Crystal; Space group; System; Method; Remark; Result
orthorhombic La₅Ni₂Ag₂In₂; Pbam; -; GGA-PBE; -; magnetic moment per atom 0.0 μB/atom
IrCo5Pt2; Amm2; -; r²SCAN; doubtful: two programs disagree under PBEsol; density of states N(E) averaged over approximately EF ± 0.2 eV 0.524 states/eV per atom
rhombohedral Al₄BN₄As; R3m; at a pressure of 1 GPa; r²SCAN; -; "reflectivity R(λ = 589 nm) 34.95 %; refractive index at 589 nm 1.865; imaginary refractive index (589 nm) 1.805; refractive index at 193 nm 1.882; imaginary refractive index (193 nm) 1.007"
monoclinic Ca₂RuSbO₆; C2/m; cell parameters taken from Ca₂RuBiO₆; r²SCAN; -; highest spin magnetic moment among all atomic sites 0.839 μ_B